Computed values

## hexagonal SrPdSb (space group P-6m2)
GGA-PBEsol results
wavenumber of the lowest-lying optical phonon at the Brillouin zone centre (negative if imaginary): 89.15 cm⁻¹

## tetragonal RhSn2 (space group I4/mcm), +3% biaxial strain in the (110) plane, other dimensions held
HSE results
wavenumber of the lowest-lying optical phonon at the Brillouin zone centre (negative if imaginary): 79.59 cm⁻¹

## orthorhombic InAlO3 (space group Cmc21)
r2SCAN+D3(BJ) results
wavenumber of the lowest-lying optical phonon at the Brillouin zone centre (negative if imaginary): 79.68 cm⁻¹

## hexagonal SiO2 (space group P6322), +3.38% shear strain between [11-20] and [1-100]
r2SCAN+D4 results
wavenumber of the lowest-lying optical phonon at the Brillouin zone centre (negative if imaginary): 18.20 cm⁻¹
mean long-wavelength refractive index: 1.452
experimental value: unstrained SiO2 (quartz, P3121): refractive index = 1.553 (at 589.3 nm, 293 K)

## orthorhombic Nb8AsP7 (space group Cmm2)
HSE results
wavenumber of the lowest-lying optical phonon at the Brillouin zone centre (negative if imaginary): 94.62 cm⁻¹

## monoclinic Sr4CdHgAs4 (space group Cm), -0.5% biaxial strain in the (001) plane
GGA-PBEsol results
wavenumber of the lowest-lying optical phonon at the Brillouin zone centre (negative if imaginary): 51.19 cm⁻¹

## trigonal GaSiSb (space group P-3m1), on the lattice of GaGeSb
HSE results
wavenumber of the lowest-lying optical phonon at the Brillouin zone centre (negative if imaginary): 47.55 cm⁻¹

## tetragonal Ag5Cu3 (space group P4/mmm), +1.5% uniaxial strain along [110], other dimensions held
PET-OMat-S (machine-learned potential) results
wavenumber of the lowest-lying optical phonon at the Brillouin zone centre (negative if imaginary): 43.15 cm⁻¹

## rhombohedral In5NP4 (space group R3m), +1.5% uniaxial strain along [0001]
r²SCAN results
wavenumber of the lowest-lying optical phonon at the Brillouin zone centre (negative if imaginary): 38.63 cm⁻¹

## cubic Ru2Si (space group Fm-3m), at 8 GPa
r²SCAN results
wavenumber of the lowest-lying optical phonon at the Brillouin zone centre (negative if imaginary): 208.6 cm⁻¹

## monoclinic TiTe3 (space group P21/m), at 4 GPa
HSE06+D3(BJ) results
wavenumber of the lowest-lying optical phonon at the Brillouin zone centre (negative if imaginary): 48.91 cm⁻¹

## orthorhombic Ta3NbNi2 (space group Fmm2)
HSE results
wavenumber of the lowest-lying optical phonon at the Brillouin zone centre (negative if imaginary): 55.40 cm⁻¹